Simulation summary

Zr4Nb2CN5 (P-3m1)
functional: MS2
density of states within about 0.4 eV of the Fermi energy: 0.270 states/eV per atom

Nb2CN (Pm)
functional: PBEsol
density of states within about 0.4 eV of the Fermi energy: 0.384 states/eV per atom